* otherwise H-covered Si(001)-2×1, reaction BH3(g) → BH2* + H* (dissociative adsorption) at the two atoms of one dimer (bare Si and bare Si), 2.36 nm² cell: HSE06-D3(BJ)//r2SCAN+rVV10 with a CCSD(T) cluster correction (remark: r2SCAN+rVV10 missed its lab check on barriers; a higher saddle may lie on the way; the saddle covers only a later part of the step) activation barrier relative to the start of the reaction pathway 0.00 eV, E<sub>TS</sub> − E(separated reactants) -2.01 eV, reverse barrier 0.10 eV